α-cristobalite SiO2(101) with 4.9 single silanols per nm², surface O atom (bonded to Si, and to Hf of the adsorbate; 0.3 Å below the adsorbate-free surface's top heavy atom) beside the adsorbed product of the step O-HfCl3* + H2O → O-HfCl2(OH)* + HCl (earlier: HfCl4 binds at O-H and loses Cl as HCl), coverage 0.61 per nm²
functional: r²SCAN+rVV10
remark: the product may have lower forms
O-Si bond distance: 1.62 Å
bond length between surface O and adsorbate Hf: 1.92 Å